Simulation summary

monoclinic Ga<sub>2</sub>O<sub>3</sub>, W atom occupying a Ga lattice site, charge +1, spin 1, on the Ga site with 6 O at a mean 2.00 Å, about C1 symmetry, nucleus: Ga with 6 O at 1.91 to 2.14 Å, 3.16 Å from the atom with the most spin by HSE (remark: the isotropic part lacks core polarization) => isotropic hyperfine parameter a(⁶⁹Ga) 72.9 MHz, dipolar hyperfine coupling T(⁶⁹Ga) (A∥ = A<sub>iso</sub> + 2T) 1.31 MHz
wurtzite GaN (P6<sub>3</sub>mc), Hg atom occupying a Ga lattice site, charge +1, spin 1, about Cs symmetry, nucleus: Ga with 4 N at 1.93 to 1.95 Å, 3.91 Å from the atom with the most spin, mean of 2 alike by HSE (remark: the isotropic part lacks core polarization) => isotropic hyperfine parameter a(⁶⁹Ga) -17.4 MHz, dipolar hyperfine coupling T(⁶⁹Ga) (A∥ = A<sub>iso</sub> + 2T) 1.13 MHz